Simulation summary

Task: estimate the Stillinger-Weber (force field) result for ordered Hg$_{0.5}$Zn$_{0.5}$S (space group P3m1, no. 156) (remark: without LO-TO splitting).
Answer: top optical phonon 449 cm⁻¹

Task: estimate the rigid-ion Morse (force field) result for Sr3Ti2SnO9 (space group P4/mmm) (remark: without LO-TO splitting).
Answer: top optical phonon 785 cm⁻¹

Task: estimate the rev-vdW-DF2 result for 1T-TiSe2 (space group P-3m1) (at 3 GPa) (remark: without LO-TO splitting).
Answer: top optical phonon 316 cm⁻¹

Q: What does GFN1-xTB (tight binding) give for ordered AlP$_{0.5}$As$_{0.5}$ (space group P$\bar{4}$m2, no. 115) (with the lattice vectors of Ga$_{2}$PAs) (remark: without LO-TO splitting)?
A: The top optical phonon is 364 cm⁻¹.

Q: What does MACE-MPA-0 (machine-learned potential) give for TaMo$_{2}$Co$_{8}$Ni (space group Pmm2, no. 25) (remark: without LO-TO splitting)?
A: The top optical phonon is 250 cm⁻¹.

Q: What does r2SCAN meta-GGA give for marcasite-type RuSb$_{2}$ (biaxial ε$_{∥}$ = -2%, (001) plane) (remark: without LO-TO splitting)?
A: The top optical phonon is 264 cm⁻¹.

Q: What does PBE+D3(BJ) give for GaB3N3P (space group Pmm2) (remark: without LO-TO splitting)?
A: The top optical phonon is 1299 cm⁻¹.

Task: estimate the PBE+D3(BJ) result for an ultrathin sheet of BN (remark: without LO-TO splitting).
Answer: top optical phonon 1352 cm⁻¹